Simulation summary

According to PBEsol+DMFT, La2NiN2 (I4/mmm) has a largest long-lived d-shell local moment in the paramagnetic state of 0.000 Bohr magnetons and a largest unscreened (instantaneous) d-shell local moment of 0.871 Bohr magnetons.
At the PBEsol+DMFT level, a (10-10) slab of WCo (R-3m) (5.4 Å slab) shows a largest long-lived d-shell local moment in the paramagnetic state of 0.707 Bohr magnetons, a largest unscreened (instantaneous) d-shell local moment of 1.580 Bohr magnetons and a quasiparticle mass enhancement 1/Z of 1.752.
At the PBEsol+DMFT level, niobium monoxide (Pm-3m) shows a largest long-lived d-shell local moment in the paramagnetic state of 0.071 Bohr magnetons and a largest unscreened (instantaneous) d-shell local moment of 1.579 Bohr magnetons.
At the PBEsol+DMFT level, MgCo2B2 (I4/mmm) shows a largest long-lived d-shell local moment in the paramagnetic state of 0.028 Bohr magnetons, a largest unscreened (instantaneous) d-shell local moment of 1.375 Bohr magnetons and a quasiparticle mass enhancement 1/Z of 1.238.
According to PBEsol+DMFT, a (010) slab of cobalt pyrophosphate (P21/c) (14.5 Å slab) (remark: not the ground state) has a largest long-lived d-shell local moment in the paramagnetic state of 2.947 Bohr magnetons and a largest unscreened (instantaneous) d-shell local moment of 2.958 Bohr magnetons.
At the PBEsol+DMFT level, a (101) slab of MnCo5 (P4/mmm) (4.7 Å slab) shows a largest long-lived d-shell local moment in the paramagnetic state of 3.572 Bohr magnetons and a largest unscreened (instantaneous) d-shell local moment of 3.722 Bohr magnetons.
According to PBEsol+DMFT, WPd3Cu2 (P4/mmm) has a largest long-lived d-shell local moment in the paramagnetic state of 0.015 Bohr magnetons, a largest unscreened (instantaneous) d-shell local moment of 0.750 Bohr magnetons and a quasiparticle mass enhancement 1/Z of 1.011.
According to PBEsol+DMFT, Ta2VFe3 (R-3m) has a largest long-lived d-shell local moment in the paramagnetic state of 0.644 Bohr magnetons and a largest unscreened (instantaneous) d-shell local moment of 1.910 Bohr magnetons.
According to PBEsol+DMFT, chromium on the tantalum site (CrTa) in HfTaSe2Te2 (Cm) (with 25% chromium) has a largest long-lived d-shell local moment in the paramagnetic state of 3.299 Bohr magnetons and a largest unscreened (instantaneous) d-shell local moment of 3.522 Bohr magnetons.
At the PBEsol+DMFT level, ZrTiGe2O8 (I-4) shows a largest long-lived d-shell local moment in the paramagnetic state of 0.009 Bohr magnetons and a largest unscreened (instantaneous) d-shell local moment of 1.150 Bohr magnetons.
According to PBEsol+DMFT, a (100) slab of CaCo2Si2N (I4/mmm) (3.7 Å slab) has a largest long-lived d-shell local moment in the paramagnetic state of 0.436 Bohr magnetons, a largest unscreened (instantaneous) d-shell local moment of 1.422 Bohr magnetons and a quasiparticle mass enhancement 1/Z of 1.794.
According to PBEsol+DMFT, the (100) surface of Sc2MnGe2 (P4/mbm) (6.5 Å film) (remark: not the ground state) has a largest long-lived d-shell local moment in the paramagnetic state of 3.681 Bohr magnetons and a largest unscreened (instantaneous) d-shell local moment of 3.789 Bohr magnetons.
According to PBEsol+DMFT, Fe substituting for Nb in WC-type NbN (P-6m2) (1 in 18) has a largest long-lived d-shell local moment in the paramagnetic state of 3.196 Bohr magnetons and a largest unscreened (instantaneous) d-shell local moment of 3.392 Bohr magnetons.
According to PBEsol+DMFT, trimanganese silicide (Fm-3m) has a largest long-lived d-shell local moment in the paramagnetic state of 2.247 Bohr magnetons and a largest unscreened (instantaneous) d-shell local moment of 2.713 Bohr magnetons.
According to PBEsol+DMFT, Cr3Rh4 (C2/m) has a largest long-lived d-shell local moment in the paramagnetic state of 0.692 Bohr magnetons and a largest unscreened (instantaneous) d-shell local moment of 2.216 Bohr magnetons.
At the PBEsol+DMFT level, nickel on the tin site (NiSn) in stannite copper cadmium tin selenide (I-42m) (sublattice concentration 1/4) shows a largest long-lived d-shell local moment in the paramagnetic state of 0.357 Bohr magnetons and a largest unscreened (instantaneous) d-shell local moment of 1.015 Bohr magnetons.
According to PBEsol+DMFT, ScTiCu4In2 (P4/mmm) has a largest long-lived d-shell local moment in the paramagnetic state of 0.652 Bohr magnetons, a largest unscreened (instantaneous) d-shell local moment of 1.754 Bohr magnetons and a quasiparticle mass enhancement 1/Z of 1.402.
At the PBEsol+DMFT level, MnFe2ZnN (P4/mmm) shows a largest long-lived d-shell local moment in the paramagnetic state of 1.849 Bohr magnetons and a largest unscreened (instantaneous) d-shell local moment of 2.572 Bohr magnetons.
According to PBEsol+DMFT, HfTiGaSi2 (Cm) has a largest long-lived d-shell local moment in the paramagnetic state of 0.152 Bohr magnetons, a largest unscreened (instantaneous) d-shell local moment of 1.638 Bohr magnetons and a quasiparticle mass enhancement 1/Z of 1.101.
At the PBEsol+DMFT level, LaCo2Ga5 (Immm) shows a largest long-lived d-shell local moment in the paramagnetic state of 0.147 Bohr magnetons, a largest unscreened (instantaneous) d-shell local moment of 1.371 Bohr magnetons and a quasiparticle mass enhancement 1/Z of 1.248.
At the PBEsol+DMFT level, a (010) slab of Nb2CoSi2 (C2/m) (5.5 Å slab) shows a largest long-lived d-shell local moment in the paramagnetic state of 0.253 Bohr magnetons, a largest unscreened (instantaneous) d-shell local moment of 1.777 Bohr magnetons and a quasiparticle mass enhancement 1/Z of 1.240.
At the PBEsol+DMFT level, sulfur on the oxygen site (SO) in FeC6N6H8O2 (C2/m) (sublattice concentration 1/4) shows a largest long-lived d-shell local moment in the paramagnetic state of 3.814 Bohr magnetons and a largest unscreened (instantaneous) d-shell local moment of 3.845 Bohr magnetons.
According to PBEsol+DMFT, MnRh6Cd3In2 (Cmmm) has a largest long-lived d-shell local moment in the paramagnetic state of 4.115 Bohr magnetons and a largest unscreened (instantaneous) d-shell local moment of 4.200 Bohr magnetons.
At the PBEsol+DMFT level, Mn2CoNi3Au2N (Fmm2) shows a largest long-lived d-shell local moment in the paramagnetic state of 3.485 Bohr magnetons and a largest unscreened (instantaneous) d-shell local moment of 3.662 Bohr magnetons.
At the PBEsol+DMFT level, Fe5Co4Ge (C2/m) shows a largest long-lived d-shell local moment in the paramagnetic state of 2.465 Bohr magnetons and a largest unscreened (instantaneous) d-shell local moment of 2.709 Bohr magnetons.
According to PBEsol+DMFT, the (010) surface of MgPdF4 (Cmmm) (6.7 Å film) has a largest long-lived d-shell local moment in the paramagnetic state of 1.867 Bohr magnetons and a largest unscreened (instantaneous) d-shell local moment of 1.902 Bohr magnetons.
At the PBEsol+DMFT level, a neutral Ar interstitial in ZrVO4 (C2/m) (36-atom cell) shows a largest long-lived d-shell local moment in the paramagnetic state of 1.002 Bohr magnetons and a largest unscreened (instantaneous) d-shell local moment of 1.568 Bohr magnetons.
According to PBEsol+DMFT, Sc3NiGa2Al3 (P31m) has a largest long-lived d-shell local moment in the paramagnetic state of 0.014 Bohr magnetons and a largest unscreened (instantaneous) d-shell local moment of 0.990 Bohr magnetons.
At the PBEsol+DMFT level, Ir2CuPd (F222) shows a largest long-lived d-shell local moment in the paramagnetic state of 0.024 Bohr magnetons, a largest unscreened (instantaneous) d-shell local moment of 0.808 Bohr magnetons and a quasiparticle mass enhancement 1/Z of 1.010.
At the PBEsol+DMFT level, a neutral Co-on-Ge antisite in SrCo2GeN (Cmcm) (30-atom cell) shows a largest long-lived d-shell local moment in the paramagnetic state of 1.436 Bohr magnetons and a largest unscreened (instantaneous) d-shell local moment of 1.802 Bohr magnetons.
At the PBEsol+DMFT level, Fe5Pt2Pd2Ni (P4mm) shows a largest long-lived d-shell local moment in the paramagnetic state of 2.696 Bohr magnetons and a largest unscreened (instantaneous) d-shell local moment of 2.869 Bohr magnetons.
At the PBEsol+DMFT level, a (10-10) slab of TaFeB (P-62m) (5.1 Å slab) shows a largest long-lived d-shell local moment in the paramagnetic state of 0.879 Bohr magnetons, a largest unscreened (instantaneous) d-shell local moment of 1.968 Bohr magnetons and a quasiparticle mass enhancement 1/Z of 1.714.